DFT results

compound, space group, system, functional, formation energy E_f [eV]
Ag4Cu, "I4/mmm, tetragonal", "neutral copper-on-silver antisite defect (Cu_Ag) (next to 8 Ag and 4 Cu), 25-atom cell, Cu-rich growth conditions", SevenNet-l3i5 (machine-learned potential), 0.2